Calculated properties

Q: What does r2SCAN give for TiMnFe$_{2}$ (P4/mmm, #123)?
A: The net magnetic moment μ is 1.7 μB per atom.

Q: What does r2SCAN give for Sr$_{2}$Ir$_{3}$ZnSn$_{4}$ (P$\bar{4}$m2, #115)?
A: The Bader volume averaged over Sr sites is 18.9 Å3, the Bader volume averaged over Ir sites is 27.9 Å3, the Bader volume averaged over Zn sites is 17.5 Å3 and the Bader volume averaged over Sn sites is 22.0 Å3.

Task: estimate the r2SCAN result for Sc4SiPTe2 (P2/m, monoclinic).
Answer: λ at the reflectance dip 480 nm and reflectivity at the dip 35 %

Q: What does r2SCAN+rVV10 give for Tl3MnAl2Te6 (C2/m)?
A: The bare plasma frequency ω$_{pl}$ is 2.06 eV, the rms electron group velocity at E$_{F}$ is 3.82 ×10⁵ m/s, the product of resistivity and mean free path is 50.5 ×10⁻¹⁶ Ω m², the ω$_{p}$,min is 1.91 eV, the maximum plasma frequency is 2.30 eV and the best-axis ρλ is 43.0 ×10⁻¹⁶ Ω m².

Task: estimate the r2SCAN result for Pd$_{4}$PtZn$_{3}$ (Pmmm, #47).
Answer: mean imaginary dielectric constant ε₂ due to interband transitions at wavelengths of 800 to 2500 nm 36

Q: What does r2SCAN give for TaW$_{5}$ (Cmmm, #65)?
A: The DOS at the Fermi level (SOC included) is 0.33 per eV per atom and the spin-orbit-corrected cohesive energy E$_{coh}$ is 7.66 eV atom⁻¹.

Task: estimate the r2SCAN result for CdZnF$_{4}$ (I4$_{1}$/a, #88).
Answer: d$_{NN}$(Zn–F) 1.93 angstrom and d$_{NN}$(Cd–F) 2.30 angstrom

Task: estimate the r2SCAN result for Ba$_{4}$Pt$_{3}$Cu (Pmm2, #25).
Answer: (ρλ)_max (worst transport axis) 47.3 ×10⁻¹⁶ Ω m²

Task: estimate the r2SCAN result for Cu$_{4}$PtO$_{5}$ (P2/m, #10).
Answer: VB1–VB2 splitting in the spin channel of the VBM 0.05 eV

Task: estimate the r2SCAN result for ZrMoAl (Imma, #74).
Answer: magnitude of the Mo quadrupole coupling constant 2.67 MHz, highest-frequency Mo NQR line 0.787 MHz, principal component of the electric field gradient at the aluminum site 3.28 ×10²¹ V/m², quadrupole asymmetry parameter for aluminum 0.79, magnitude of the Al quadrupole coupling constant 11.6 MHz and highest-frequency Al NQR line 3.19 MHz

Task: estimate the r2SCAN+rVV10 result for CoPd3Te8 (C2/m).
Answer: Co 3d electron count per atom (filled states) 8.0, mean energy of the filled cobalt 3d states measured from the Fermi level -1.81 eV, Pd 4d electron count per atom (filled states) 9.1, mean energy of the filled palladium 4d states measured from the Fermi level -3.85 eV, Te 5s electron count per atom (filled states) 1.9 and mean energy of the filled tellurium 5s states measured from the Fermi level -11.68 eV

Q: What does r2SCAN give for SrScAsH2 (Cmcm)?
A: The interband ε$_{2}$ at 3 eV is 10 and the interband ε$_{2}$ at 5 eV is 5.4.